DFT results

When CuAuAl2Se4 [I-4] is calculated with PET-OMAD-S (machine-learned potential) (remark: doubtful: the cell and its end members may not have kept one structure), the mixing energy relative to CuAlSe2 and AuAlSe2 in the I-42d structure is 0.911 meV/atom.